Computed values

[PBEsol] IrMgTaZn [F-43m]: aggregate compressional wave velocity VP = 4.571 km/s, polycrystalline shear wave velocity = 2.238 km/s, Debye temperature from elastic wave velocities = 301.1 K